We ran HSEsol on TaNbP2 (P1) (Cm order) (remark: doubtful: it includes the strain energy of another functional's geometry) and found that its energy relative to the Pc ordering is -0.071 meV/atom.